Crystal & System & Method & Remark & Result \\
\hline
bare InAs(001)-β2(2×4) & reaction Sb(CH3)3(g) → Sb(CH3)2* + CH3* (dissociative adsorption) at the two atoms of one dimer (bare As and bare As), upper dimer, 2.96 nm² supercell & r2SCAN+rVV10 & the adsorbed state is at another site; the saddle covers only part of the step & difference in zero-point energy between the transition state and the adsorbed state -0.05 eV \\
hydroxylated α-cristobalite SiO$_{2}$(101) with 4.9 single silanols per nm² & reaction O-Sb(OEt)2* + Te(SiMe3)2 → O-Sb(OEt)(Te(SiMe3))* + SiMe3(OEt) (ligand swap with a co-reactant; following O-H* + Sb(OEt)3 → O-Sb(OEt)2* + EtOH; the grafted Sb is bonded to one O of the surface), 1.63 nm² simulation cell & r2SCAN+rVV10 & - & difference in zero-point energy between the transition state and the adsorbed state -0.01 eV; zero-point vibrational contribution to the energy of the activated complex, relative to the separated reactants -0.02 eV; ΔE$_{ZPE}$ of adsorption, prior to reaction 0.00 eV; ZPE correction to the reaction energy, separated reactants → separated products 0.01 eV \\
hydroxylated alpha-Al$_{2}$O$_{3}$ (0001) surface with 15.3 bridging OH groups per square nanometre & reaction O-H* + Cu(acac)2 → O-Cu(acac)* + Hacac (first ligand exchange), 1.37 nm² simulation cell & r2SCAN+rVV10 & the saddle may be that of another motion & difference in zero-point energy between the transition state and the adsorbed state -0.03 eV; zero-point vibrational contribution to the energy of the activated complex, relative to the separated reactants -0.03 eV \\
bare Ni(100) & etch step CH3Cl(g) → CH3 (on 2 Ni) + Cl (on 4 Ni) (CH3Cl breaking its C-Cl bond), 0.96 nm² cell & r2SCAN+rVV10 & - & ZPVE correction to the activation barrier from the adsorbed state -0.09 eV; zero-point contribution to the energy of the transition state above the separated reactants -0.07 eV; zero-point vibrational energy correction to the adsorption energy before reaction 0.02 eV; ZPE correction to the reaction energy (separated reactants → product) -0.07 eV \\
Ge(111) with a single hydrogen atom chemisorbed on each first-layer germanium atom & etch step (*Ge)GeH2(OH) + H2O(g) → *GeH + GeH2(OH)2(g) (H2O breaking the last Ge-Ge back bond), lateral cell size: 1.25 nm² & r2SCAN+rVV10 & - & change in zero-point energy from the adsorbed reactant to the transition state 0.00 eV; zero-point energy difference, transition state minus isolated reactants 0.07 eV; ΔZPE_ads (before reaction) 0.07 eV; ZPE correction to the reaction energy (separated reactants → separated products) -0.02 eV \\
H-covered AlN(0001) surface & reaction InCH3(g) + H* → InH(CH3)* (insertion in a surface bond) at a surface Al atom, H on 3 of every 4 surface atoms, 1.00 nm² slab cell & r2SCAN+rVV10 & - & difference in zero-point energy between the transition state and the adsorbed state -0.04 eV; zero-point vibrational contribution to the energy of the activated complex, relative to the separated reactants 0.05 eV; ΔE$_{ZPE}$ of adsorption, prior to reaction 0.08 eV \\
LiF(100) slab & ligand transfer F* + SiCl2(CH3)2 → Cl* + SiFCl(CH3)2, which hands Cl to a top Li atom (originally bonded to 5 F), in-plane supercell area: 1.18 nm2 & r2SCAN+rVV10 & - & ZPVE correction to the activation barrier from the adsorbed state -0.02 eV; zero-point contribution to the energy of the transition state above the separated reactants -0.02 eV; zero-point vibrational energy correction to the adsorption energy before reaction 0 eV \\
otherwise clean InN(11-20) & reaction NH3(g) + H* → NH2* + H2(g) (exchange with a surface group; the molecule's H atom bonds to the surface group's H atom, and the rest of the molecule stays on the surface) at a surface In atom, 1.40 nm² cell & r2SCAN+rVV10 & the saddle covers only a later part of the step & difference in zero-point energy between the transition state and the adsorbed state -0.17 eV; zero-point vibrational contribution to the energy of the activated complex, relative to the separated reactants -0.05 eV \\